Crystal, Symmetry, Case, Functional, Remark, Isotropic hyperfine parameter a(⁶⁹Ga) [MHz], ⁶⁹Ga anisotropic hyperfine parameter b (A∥ = a + 2b) [MHz]
β-Ga2O3, C2/m, "vacancy of O next to a vacancy of O, charge +1, spin 1/2, on the O site with 3 Ga at a mean 1.91 Å and the O site with 3 Ga at a mean 1.87 Å, about C1 symmetry, nucleus: Ga with 4 O at 1.83 to 1.91 Å, 5.79 Å from the atom with the most spin", DD-PBE0 on HSE06 geometries, this charge is never the stable one; the isotropic part lacks core polarization, 36.1, 1.48
wurtzite GaN, P63mc, "B on Ga's site next to interstitial Ga, charge 0, spin 1/2, about Cs symmetry, nucleus: Ga with 4 N at 1.97 to 2.01 Å, 2.5 Å from the atom with the most spin", HSE06, the isotropic part lacks core polarization, 27.3, 4.61
zinc-blende GaP, F-43m, "N on P's site next to Si on Ga's site, charge 0, spin 1/2, about Cs symmetry, nucleus: Ga with 1 N at 2.14 Å and 3 P at 2.39 to 2.40 Å, 3.32 Å from the atom with the most spin, mean of 2 alike", HSE06, probably depends on the cell's size; the isotropic part lacks core polarization, 515, 10.4
zinc-blende GaAs, F-43m, "Au on Ga's site, charge +1, spin 3/2, about C3v symmetry, nucleus: Ga with 4 As at 2.45 to 2.47 Å, 4.04 Å from the atom with the most spin, mean of 3 alike", PBEsol on HSE06 geometries, the ground state is unsure; not a gapped ground state in this method; the isotropic part lacks core polarization, -1.04, 1.64